- a-InGaZnO4 at a low density of 5.24 g/cm³, O atom (bonded to 2 In and 1 Ga; 3.12 Å from the defect) at an O vacancy (charge 0; the missing O was bonded to 1 Ga and 2 Zn; nearest metals Zn at 1.4 Å, Zn at 1.6 Å, Ga at 1.6 Å, Zn at 3.5 Å and Ga at 3.6 Å): LAK on r2SCAN geometries (remark: such values missed their lab check; a learned potential made the glass) ¹⁷O quadrupole coupling C_Q (eQV_zz/h) 4.19 MHz
- amorphous multicomponent oxide with In, Ga and Zn cations in a mole ratio of 1:3:2, O atom (bonded to 2 In, 1 Ga and 1 Zn at 1.85 to 2.47 Å), quenched sample no. 3, free of defects: DFT (r2SCAN) (remark: such values missed their lab check; a learned potential made the glass) ¹⁷O quadrupole coupling C_Q (eQV_zz/h) 4.70 MHz, quadrupole asymmetry parameter η 0.19
- a-InGaO (In:Ga = 1:5), O atom (bonded to 3 Ga; 3.19 Å from the defect) at interstitial H (charge -1; as a hydroxyl; nearest metals Ga at 2.6 Å, Ga at 2.6 Å, In at 2.8 Å, Ga at 3.1 Å and Ga at 3.1 Å): HSE06 on r2SCAN geometries (remark: such values missed their lab check; a learned potential made the glass; metals trap two of the electrons, and in HSE06 such forms are almost never as stable as charge +1) ¹⁷O quadrupole coupling C_Q (eQV_zz/h) 5.48 MHz
- amorphous multicomponent oxide with In, Ga and Zn cations in a mole ratio of 1:1:2, O atom (bonded to 1 Ga and 3 Zn at 1.86 to 2.09 Å), quenched sample no. 6, free of defects: LAK on r2SCAN geometries (remark: such values missed their lab check; a learned potential made the glass) ¹⁷O quadrupole coupling C_Q (eQV_zz/h) -1.50 MHz
- amorphous multicomponent oxide with In, Ga and Zn cations in a mole ratio of 5:1:6, O atom (bonded to 2 In, 1 Ga and 1 Zn; 2.98 Å from the defect) at an O vacancy (charge +2; the missing O was bonded to 2 In and 2 Zn; nearest metals Zn at 1.9 Å, In at 2.2 Å, In at 2.3 Å, Zn at 2.6 Å and Ga at 3.2 Å): HSE06 on r2SCAN geometries (remark: such values missed their lab check; a learned potential made the glass) ¹⁷O quadrupole coupling C_Q (eQV_zz/h) 3.81 MHz
- amorphous multicomponent oxide with In, Ga and Zn cations in a mole ratio of 2:1:1, O atom (bonded to 1 In, 1 Ga and 2 Zn at 1.85 to 2.20 Å), quenched sample no. 3, free of defects: HSE06 on r2SCAN geometries (remark: such values missed their lab check; a learned potential made the glass) ¹⁷O quadrupole coupling C_Q (eQV_zz/h) 3.04 MHz
- amorphous In-Ga oxide (In:Ga = 1:2), O atom (bonded to 1 In and 2 Ga; 3.90 Å from the defect) at an O vacancy (charge +2; the missing O was bonded to 1 In and 2 Ga; nearest metals In at 1.9 Å, Ga at 2.0 Å, Ga at 2.1 Å, In at 3.3 Å and In at 3.4 Å): HSE06 on r2SCAN geometries (remark: such values missed their lab check; a learned potential made the glass; includes a lasting rearrangement of the glass) ¹⁷O quadrupole coupling C_Q (eQV_zz/h) 5.98 MHz
- a-InZnO (In:Zn = 5:1), O atom (bonded to 4 In; 3.84 Å from the defect) at an O vacancy (charge +2; the missing O was bonded to 4 In; nearest metals In at 2.3 Å, In at 2.5 Å, In at 2.6 Å, In at 2.7 Å and Zn at 3.2 Å): HSE06 on r2SCAN geometries (remark: such values missed their lab check; a learned potential made the glass) ¹⁷O quadrupole coupling C_Q (eQV_zz/h) -3.30 MHz